{"formula": "HZO", "sg": "Pc", "xc": "DFT (PBE)", "lattice constant a [Å]": 5.166, "lattice constant b [Å]": 5.217, "lattice constant c [Å]": 5.352}
{"formula": "BrCa2Cl5Rb2", "sg": "Cmmm", "xc": "PBE0", "calculated band gap [eV]": 6.75}
{"formula": "Mo2Nb", "sg": "P-3m1", "xc": "DFT (PBE)", "remark": "doubtful", "mean Fermi velocity [10⁵ m/s]": 7.361}
{"formula": "GeSe4Tl2Zn", "sg": "I-42m", "xc": "PET-OMAD-S (machine-learned potential)", "shear modulus (Hill average) [GPa]": 14.35, "Young's modulus (Hill average) [GPa]": 37.30, "elastic constant C11 [GPa]": 47.30, "elastic constant C12 [GPa]": 18.74, "elastic constant C13 [GPa]": 18.25, "elastic constant C33 [GPa]": 82.56}
{"formula": "CuPt7", "sg": "Fm-3m", "case": "neutral Pt monovacancy (V_Pt) (next to 2 Cu and 10 Pt), supercell of 32 atoms", "xc": "DFT (PBE)", "mean outward shift of the defect site's first shell of neighbours [Å]": -0.055, "largest shift of a host atom [Å]": 0.090}
{"formula": "MgO2Zn", "sg": "R-3m", "case": "Cu replacing Zn (Cu_Zn), substitution level 1/7", "xc": "DFT-LDA", "net spin moment of the cell [μB]": 1, "largest spin moment on one atom [μB]": 0.590}
{"formula": "rock-salt magnesium selenide (110)", "case": "7.8 Å thick film", "xc": "DFT (PBEsol)", "electron affinity [eV]": 3.83}
{"formula": "GeO4Si", "sg": "C2221", "xc": "HSE06@PBE", "calculated band gap [eV]": 6.30}
{"formula": "AlGaLa2O6 (100)", "sg": "I4/m", "case": "10.8 Å thick film", "xc": "SevenNet-l3i5 (machine-learned potential)", "surface energy [J/m²]": 1.01}
{"formula": "F6LiRh", "sg": "R-3", "case": "Ir replacing Rh (Ir_Rh), substitution level 1/4", "xc": "DFT (PBE)", "remark": "doubtful: the run may have ended in a false, metastable or unconverged electronic or spin state", "density of states within about 0.4 eV of the Fermi level [states/eV per atom]": 0.643, "spin polarisation near the Fermi level [%]": -52.99, "net spin moment of the cell [μB]": 5.801, "largest spin moment on one atom [μB]": 1.123}
{"formula": "zinc-blende InSb", "sg": "F-43m", "xc": "DFT-LDA", "remark": "doubtful", "highest zone-centre vibration of the computed cell [cm⁻¹]": 177.3}
{"formula": "GeMgMn6Sn5", "sg": "P6mm", "xc": "PET-OMat-S (machine-learned potential)", "volume [Å³ per atom]": 17.2}
{"formula": "bismuth telluride chloride", "sg": "P63mc", "case": "ultrathin sheet, 2L", "xc": "PBE+D3(BJ)", "remark": "doubtful", "ionization potential [eV]": 6.85}
{"formula": "Ti3AlO6", "sg": "R3", "xc": "BLYP", "density of states within about 0.4 eV of the Fermi level [states/eV per atom]": 0.571}
{"formula": "S4SnV", "sg": "C2/m", "xc": "PBE+D3(BJ)", "energy of formation [eV per atom]": -0.65}
{"formula": "A15 Mo3Os", "sg": "Pm-3n", "case": "neutral Mo vacancy, 32-atom cell", "xc": "DFT (PBEsol)", "density of states within about 0.4 eV of the Fermi level [states/eV per atom]": 0.924}
{"formula": "HfTiSe4", "case": "Cl substituting for Se (next to 2 Hf and 1 Ti) in a sheet, 12.5% Cl", "xc": "DFT (PBE)", "remark": "doubtful", "density of states within about 0.4 eV of the Fermi level [states/eV per atom]": 0.365}
{"formula": "HfO8TiV2", "sg": "C222", "xc": "DFT (PBE)", "net moment [μB per atom]": 0.17}
{"formula": "O4TaW (100)", "sg": "P-421m", "case": "7.5 Å thick film", "xc": "DFT (PBE)", "calculated band gap [eV]": 0.00}
{"formula": "gallium(III) phosphide", "case": "thin (0001)-oriented layer, approx. thickness 13 Å, In instead of the outermost Ga", "xc": "revPBE", "density of states within about 0.2 eV of the Fermi level [states/eV per atom]": 0.558}
{"formula": "GaO6Sc3", "sg": "R-3", "case": "neutral Ga monovacancy (V_Ga), supercell of 40 atoms", "xc": "r2SCAN meta-GGA", "net spin moment of the cell [μB]": 3, "largest spin moment on one atom [μB]": 0.385}
{"formula": "Al5Co2 (100)", "sg": "C2/m", "case": "12.6 Å thick film", "xc": "WC", "density of states within about 0.2 eV of the Fermi level [states/eV per atom]": 0.471}
{"formula": "C49-titanium disilicide (001)", "case": "8.9 Å thick film", "xc": "DFT (PBEsol)", "surface energy [J/m²]": 1.85}
{"formula": "SnSi3C4", "sg": "P-43m", "case": "Ga substituting for Sn, 1 in 4", "xc": "DFT-LDA", "calculated widest gap near the Fermi level [eV]": 1.712, "calculated gap between filled and empty levels [eV]": 0.000}
{"formula": "MoPt", "sg": "P-6m2", "case": "neutral Mo monovacancy (V_Mo), in-plane strain: -1% biaxial, plane: (0001), cell size: 36 atoms, μ_Pt at the Pt-rich limit", "xc": "DFT (PBEsol)", "defect formation energy [eV]": 1.63}
{"formula": "Mo2SSe6TeW2", "sg": "P3m1", "xc": "optB88-vdW", "energy of formation [eV per atom]": -0.57}
{"formula": "3R-WS2", "sg": "R3m", "case": "sheet, 2 layers", "xc": "HSE06@PBE", "calculated smallest direct gap [eV]": 2.358, "lab value": "bulk WS2 (3R, R3m): smallest direct gap 2.06 eV (77 K, A exciton transition energy, exciton binding not added)"}
{"formula": "MoSe3TeW", "sg": "Pmc21", "xc": "optB88-vdW", "hole mass (harmonic mean over directions) [m_e]": 1.058}
{"formula": "Ni2Pd3PtSi3", "sg": "Amm2", "xc": "DFT (PBEsol)", "volume [Å³ per atom]": 13.0}
{"formula": "PbSSeZn (11-20)", "sg": "P3m1", "case": "5.9 Å thick film", "xc": "HSE06 hybrid DFT", "remark": "doubtful: the cells may differ in a second way, such as a distortion that only some of them made, so their differences needn't come from the stated change", "electron affinity [eV]": 3.29}
{"formula": "rock-salt InP", "sg": "Fm-3m", "case": "Cd substituting for In, 1 in 16", "xc": "DFT (PBEsol)", "lattice constant a [Å]": 5.453, "mean distance from the doped site to its 6 nearest neighbours [Å]": 2.751, "change in volume per atom [%]": -0.228}
{"formula": "Ge5Si2Sn", "sg": "R3m", "case": "neutral Ge monovacancy (V_Ge) (site 2 of 5), 32-atom cell, chemical potentials of the pure elements", "xc": "TPSS", "remark": "doubtful: it includes the strain energy of another functional's geometry", "defect formation energy [eV]": 2.30}